Calculated properties

With r²SCAN, we obtain for Ga$_4$SnO$_8$ (space group C2/m) an average electron effective mass of 0.27 mₑ.
With LDA, we obtain for ordered In$_{0.5}$Al$_{0.5}$S (space group Ima2) an average electron effective mass of 0.30 mₑ.
Calculations on ordered WS0.5Te0.5Se (space group Cm, monoclinic) with LDA yield an average electron effective mass of 0.56 mₑ.
Calculations on LuSc$_2$InGaN$_5$ (space group Imm2) with r²SCAN yield an average electron effective mass of 0.77 mₑ.
Calculations on SiGeBi$_2$Se$_6$ (space group P31m) with rVV10 yield an average electron effective mass of 0.11 mₑ.
With r²SCAN, we obtain for K$_3$CuO$_2$ (space group Ibam) an average electron effective mass of 0.78 mₑ.
With LDA, we obtain for MgCdHg$_2$Te$_4$ (space group I$\bar{4}$2m) (remark: doubtful: the gap is so narrow that the bands may be inverted) an average electron effective mass of 0.03 mₑ.
Calculations on Sc$_2$AlN$_3$ (space group Pmmn) with GGA-PBEsol (remark: doubtful) yield an average electron effective mass of 0.32 mₑ.
Calculations on BaHBrCl (space group Pm) with N12 yield an average electron effective mass of 0.64 mₑ.
With r²SCAN, we obtain for Ca$_6$TiO$_8$ (space group Fm$\bar{3}$m) an average electron effective mass of 1.61 mₑ.
With GGA-PBEsol, we obtain for Sr$_4$AsSe$_2$I (space group P2/m) an average electron effective mass of 0.34 mₑ.
Calculations on MgPbSe$_2$ (space group P$\bar{3}$m1) with optB88-vdW yield an average electron effective mass of 0.28 mₑ.
Calculations on Cu2ZnSiS2Te2 (space group C2) with vdW-DF-cx yield an average electron effective mass of 0.13 mₑ.
With LDA, we obtain for CdSnGe$_2$O$_6$ (space group R3) an average electron effective mass of 0.79 mₑ.
Calculations on K2ThSnSe2S2 (space group P2/m) with GGA-PBEsol yield an average electron effective mass of 0.75 mₑ.
Calculations on half-Heusler ZrRhBi with mBJ yield an average electron effective mass of 1.64 mₑ.
With r2SCAN+D3(BJ), we obtain for SbAs$_3$S$_2$Se$_4$ (space group Cm) an average electron effective mass of 0.31 mₑ.
Calculations on ScGaAl2N4 (space group R3m) with SOGGA (remark: doubtful) yield an average electron effective mass of 0.25 mₑ.
With TM, we obtain for CsZnP (space group P6$_3$/mmc) an average electron effective mass of 0.35 mₑ.
Calculations on TlLiCu$_2$Br$_4$ (space group I222) with r²SCAN yield an average electron effective mass of 1.03 mₑ.
Calculations on Mg$_3$HgSe$_2$Te$_2$ (space group P3m1) with HSE yield an average electron effective mass of 0.15 mₑ.
With r²SCAN, we obtain for Mg$_2$Hg$_2$Se$_3$S (space group Pm) an average electron effective mass of 0.14 mₑ.
With LDA, we obtain for CaAgSCl (space group R$\bar{3}$m) an average electron effective mass of 0.39 mₑ.
Calculations on Rb$_2$MgSiO$_4$ (space group I$\bar{4}$2m) with TASK yield an average electron effective mass of 0.47 mₑ.
Calculations on KNaIn$_2$IBr$_3$ (space group Pm) with r²SCAN (remark: doubtful) yield an average electron effective mass of 0.42 mₑ.
With r2SCAN+D3(BJ)-ATM, we obtain for YScNb$_2$O$_8$ (space group I$\bar{4}$) an average electron effective mass of 3.25 mₑ.
With r2SCAN+D3(BJ), we obtain for Cd$_2$Mg$_2$SSe$_3$ (space group P3m1) an average electron effective mass of 0.18 mₑ.
With N12, we obtain for Mg$_6$S$_5$ (space group C2/m) an average electron effective mass of 0.30 mₑ.
With HISS, we obtain for Sr$_6$Bi$_3$IBr$_2$ (space group C2/m) an average electron effective mass of 0.21 mₑ.
With LAK, we obtain for ZnAlSbTe (space group R3m) an average electron effective mass of 0.16 mₑ.
With HSE, we obtain for Sn$_3$Zn$_3$Te$_5$Se (space group Cm) (remark: doubtful) an average electron effective mass of 0.26 mₑ.
With r²SCAN, we obtain for SrSnF$_6$ (space group R$\bar{3}$m) an average electron effective mass of 0.59 mₑ.